Simulation summary

Formula; Space group; Theory; Result
Y2Si2O7 (110) with a Pt (111) overlayer; -; r²SCAN+rVV10 with HSE06 band edges; electron barrier 3.19 eV
Cs3Rb(SeO3)2; P-3m1, no. 164; r²SCAN+rVV10; energy of formation -1.6 eV/atom
Fm-3m BaTe(100) on P63/mmc CaIn2P2(0001); -; r²SCAN+rVV10 with HSE06 band edges; "valence offset (film less substrate) -1.39 eV; conduction offset (film less substrate) -0.484 eV"
film of Er (0001) on RuAl2 (001); -; r²SCAN+rVV10; "shortest distance across 2.75 Å; interface dipole -1.15 eV"